According to DFT (PBEsol), the (11-20) CuInO3 surface (space group R3m) (8.5 Å thick film) (remark: doubtful: the cells may differ in a second way, such as a distortion that only some of them made, so their differences needn't come from the stated change) has a surface energy of 0.9 J/m2.
According to r2SCAN meta-GGA, the (100) FMnO3Sr2 surface (space group P4/nmm) (7.6 Å thick film) (remark: not the ground state) has a surface energy of 0.8 J/m2.
According to HSE06 hybrid DFT, the (110) surface of YScIrNi (space group F-43m) (11.6 Å film) (remark: doubtful: it includes the strain energy of another functional's geometry) has a surface energy of 1.3 J/m2.
According to MS-PBEl, the (11-20) ordered AlP0.75As0.25 surface (space group P3m1) (3.9 Å thick film) (remark: doubtful: it includes the strain energy of another functional's geometry) has a surface energy of 0.7 J/m2.
At the DFT-LDA level, the (311) Pt surface (space group Fm-3m) (3.5 Å thick film) (remark: doubtful: it includes the strain energy of another functional's geometry) shows a surface energy of 2.4 J/m2. As measured, Pt (Fm-3m) has a mean surface energy of 2.28 J/m² (at the melting point).
According to HSE06 hybrid DFT, the (10-10) Pd5Zn surface (space group P-62m) (12.3 Å thick film) (remark: doubtful: it includes the strain energy of another functional's geometry) has a surface energy of 1.6 J/m2.
According to DFT (PBEsol), the (11-20) Cl2IK3 surface (space group P-3m1) (11.4 Å thick film) has a surface energy of 0.2 J/m2.
At the MS0 level, the (0001) C2Mn3 surface (space group R-3c) (8.8 Å thick film) (remark: doubtful: it includes the strain energy of another functional's geometry) shows a surface energy of 2.3 J/m2.
According to r2SCAN meta-GGA, the (010) MoN2WZr surface (space group Cc) (5.2 Å thick film) has a surface energy of 2.3 J/m2.
At the PET-OMat-S (machine-learned potential) level, the (010) surface of Ba3Ag4Sn2 (space group C2/m) (4.8 Å film) shows a surface energy of 0.5 J/m2.
At the DFT (PBEsol) level, the (10-11) surface of Mg2Hf2Pt3 (space group R-3m) (7.8 Å film) shows a surface energy of 1.9 J/m2.
According to r2SCAN meta-GGA, the (010) MoPd5 surface (space group Cmmm) (17.4 Å thick film) has a surface energy of 1.5 J/m2.
At the r2SCAN meta-GGA level, the (100) FeGaPt3 surface (space group C2/c) (4.4 Å thick film) shows a surface energy of 1.5 J/m2.
At the MACE-MPA-0 (machine-learned potential) level, the (100) O4SbTl surface (space group Cmmm) (10.3 Å thick film) shows a surface energy of 1.3 J/m2.
According to r2SCAN+D4+SOC, the (010) ordered Mg0.5Cd0.5Te surface (space group C2/m) (6.3 Å thick film) (remark: doubtful: it includes the strain energy of another functional's geometry) has a surface energy of 0.7 J/m2.
At the HISS level, the (100) ordered AgGaS0.5Se1.5 surface (space group C2) (5.4 Å thick film) (remark: doubtful: it includes the strain energy of another functional's geometry) shows a surface energy of 0.7 J/m2.
At the r2SCAN meta-GGA level, the (11-20) As2CuLuZn surface (space group P3m1) (6.0 Å thick film) shows a surface energy of 1.0 J/m2.
According to MACE-MPA-0 (machine-learned potential), the (100) Ca2O8SnTi2 surface (space group C2/m) (10.4 Å thick film) has a surface energy of 1.0 J/m2.
At the HSE06 hybrid DFT level, the (100) Hf3In4 surface (space group P4/mbm) (15.2 Å thick film) (remark: doubtful: it includes the strain energy of another functional's geometry) shows a surface energy of 1.5 J/m2.
At the optPBE-vdW level, the (101) surface of Hf3Zn2 (space group P4/mmm) (6.3 Å film) (remark: doubtful: it includes the strain energy of another functional's geometry) shows a surface energy of 1.9 J/m2.
At the r2SCAN meta-GGA level, the (10-10) AlCHf2 MAX phase surface (space group P6_3/mmc) (5.6 Å thick film) shows a surface energy of 2.4 J/m2.
At the r2SCAN+SOC level, the (001) CsNbTe4Tl2 surface (space group I-42m) (9.0 Å thick film) (remark: doubtful: it includes the strain energy of another functional's geometry) shows a surface energy of 0.1 J/m2.
At the DFT-LDA level, the (100) surface of BeCu2Br4 (space group I-42m) (8.4 Å film) (remark: doubtful: it includes the strain energy of another functional's geometry) shows a surface energy of 0.2 J/m2.
According to optB88-vdW, the (0001) surface of Pd3AuSb8 (space group R-3) (3.8 Å film) (remark: doubtful: it includes the strain energy of another functional's geometry) has a surface energy of 0.5 J/m2.
At the r2SCAN meta-GGA level, the (110) Nb4Ta3 surface (space group I4/mmm) (11.6 Å thick film) shows a surface energy of 2.4 J/m2.
At the HSE06 hybrid DFT level, the (110) Fe3MnNi surface (space group I4mm) (5.9 Å thick film) (remark: doubtful: it includes the strain energy of another functional's geometry) shows a surface energy of 1.8 J/m2.
According to EAM (force field), the (100) CoFe3 surface (space group P4/nmm) (7.0 Å thick film) has a surface energy of 1.8 J/m2.
At the PBEsol+D3 level, the (100) Cd2OSe surface (space group Pnma) (6.0 Å thick film) (remark: doubtful: it includes the strain energy of another functional's geometry) shows a surface energy of 0.6 J/m2.
According to optB88-vdW, the (111) fcc Pd surface (4.5 Å thick film) has a surface energy of 1.6 J/m2. In the lab, Pd (fcc, Fm-3m) shows a mean surface energy of 2.1 J/m².
At the MACE-MPA-0 (machine-learned potential) level, the (110) surface of NiAu4Cu5 (space group P4/mmm) (7.9 Å film) shows a surface energy of 1.1 J/m2.
According to r2SCAN meta-GGA, the (100) surface of TaSiP (space group P4/nmm) (5.1 Å film) has a surface energy of 2.3 J/m2.
According to WC, the (10-10) surface of Zr2N (space group P-3m1) (8.5 Å film) (remark: doubtful: it includes the strain energy of another functional's geometry) has a surface energy of 2.4 J/m2.